{"formula": "Hf3BN2", "sg": "Immm", "xc": "HISS+SOC", "V/N [Å^3/atom]": 12.2}
{"formula": "tetragonal B4NAs2Sb", "sg": "I-42m", "case": "under an applied pressure of 0.5 GPa", "xc": "HSE", "theoretical smallest direct gap [eV]": 2.229}
{"formula": "orthorhombic Al3InN3P", "sg": "Amm2", "xc": "r²SCAN", "E_form [eV per atom]": -0.68}
{"formula": "NbTiGeSi3", "sg": "C2", "xc": "GGA-PBEsol", "minimum optical phonon frequency ω_min at the Γ point (imaginary modes negative) [1/cm]": 148.4, "electron-phonon coupling strength λ": 0.187, "mean free path of electrons at room temperature [nm]": 19.05}
{"formula": "Na2PbCdCl6", "sg": "R3", "case": "+1% uniaxial strain along [1-100]", "xc": "r²SCAN", "static relative permittivity": 10.0}
{"formula": "Sc2CH2", "sg": "P-3m1", "xc": "DFT-LDA", "remark": "without LO-TO splitting", "highest optical phonon frequency at Γ [1/cm]": 1170}
{"formula": "tetragonal CdAt2", "sg": "I-42d", "xc": "r²SCAN", "theoretical E_gap [eV]": 2.00}
{"formula": "tetragonal ZrHf2W intermetallic", "sg": "P4/mmm", "xc": "GGA-PBEsol", "elastic Debye temperature θD [K]": 236.0}